tetragonal Cs$_{3}$CdCl$_{5}$ (No. 140), indium replacing cadmium (In$_{\mathrm{Cd}}$), substituted fraction x = 1/4 by r²SCAN+D3(BJ)-ATM -> net spin magnetisation per cell 1 μB, maximum local spin moment 0.307 μB
rhombohedral GaAlBi$_{2}$ (11$\bar{2}$0) (No. 160), slab thickness = 11.2 Å by r2SCAN meta-GGA -> electron affinity (EA) 4.05 eV
orthorhombic In$_{4}$NP$_{2}$As (No. 25), tellurium replacing phosphorus (Te$_{\mathrm{P}}$), substituted fraction x = 1/8 by HSE12 -> mean density of states in a window of roughly ±0.4 eV centred on E$_{F}$ 0.084 states/eV per atom
tetragonal Sc$_{2}$InAlN$_{4}$ (No. 123), neutral indium vacancy (V$_{\mathrm{In}}$), simulation box of 32 atoms by TM (remark: doubtful) -> net spin magnetisation per cell 0.477 μB, maximum local spin moment 0.056 μB
BaIrO3 (P63mc), (10-10) surface, 9.9 Å film by GGA-PBEsol -> mean density of states in a window of roughly ±0.2 eV centred on E$_{F}$ 0.445 states/eV per atom
tetragonal AgCu$_{2}$Al$_{2}$ (No. 127) by EAM (force field) -> polycrystalline shear modulus in the Voigt-Reuss-Hill approximation 21.85 GPa, Young's modulus E in the Hill approximation 61.23 GPa, elastic stiffness constant C$_{11}$ 112.5 GPa, elastic stiffness constant C$_{12}$ 102.3 GPa, elastic stiffness constant C$_{13}$ 85.46 GPa, elastic stiffness constant C$_{33}$ 166.6 GPa
L12 TiCo3 (Pm-3m), Hf substituting for Ti, 1 in 8 by rev-vdW-DF2 -> mean density of states in a window of roughly ±0.4 eV centred on E$_{F}$ 1.285 states/eV per atom, near-E$_{F}$ spin polarization -46.73 %, net spin magnetisation per cell 19.99 μB, maximum local spin moment 1.017 μB
tetragonal CaNi$_{2}$Cu$_{4}$ (101) (No. 139), slab thickness = 7.6 Å by HISS -> work function Φ 4.26 eV
triclinic Ta$_{4}$Pt$_{5}$Ge$_{5}$ (No. 1), silicon replacing germanium (Si$_{\mathrm{Ge}}$) (9-fold site), substituted fraction x = 1/10 by vdW-DF3-opt2 (remark: doubtful: it includes the strain energy of another functional's geometry) -> substitutional energy -0.21 eV
trigonal Bi$_{4}$As$_{2}$S$_{3}$ (No. 164), tellurium replacing arsenic (Te$_{\mathrm{As}}$), substituted fraction x = 1/8 by rVV10 -> substitutional energy -0.02 eV
orthorhombic Sc$_{5}$Sb$_{4}$Bi (No. 71) by PET-OMat-S (machine-learned potential) -> ΔE$_{f}$ -0.87 eV per atom
monoclinic Hg$_{3}$Zn$_{5}$FeSe$_{9}$ (No. 8), dopants close together by r2SCAN meta-GGA -> net spin magnetisation per cell 8 μB, maximum local spin moment 3.465 μB
UMnO4 (Imma), neutral Mn vacancy, 24-atom cell by r2SCAN meta-GGA -> theoretical HOMO-LUMO gap 0.000 eV
monoclinic ZnVF$_{5}$ (No. 15), oxygen replacing fluorine (O$_{\mathrm{F}}$) (site 1 of 3), O doping level: 5% by HSE06 hybrid DFT -> theoretical width of the largest electronic gap close to E$_{F}$ 3.053 eV, theoretical HOMO-LUMO gap 3.053 eV, net spin magnetisation per cell 7 μB, maximum local spin moment 1.640 μB
orthorhombic Ta$_{2}$VMn$_{2}$Co (No. 63) by GAM -> mean density of states in a window of roughly ±0.4 eV centred on E$_{F}$ 1.397 states/eV per atom, ΔH$_{mix}$ relative to Ta$_{2}$VMn$_{3}$ (P63/mmc) and Ta$_{2}$VCo$_{3}$ (P63/mmc) 76.27 meV per atom
RaF2 (Fm-3m), (110) surface, 9.0 Å film by mBEEF -> electron affinity (EA) 0.94 eV